Simulation summary

[HISS] antifluorite lithium oxide, (311) surface plane, 13.8 Å thick film: E_vac − E_VBM = 5.66 eV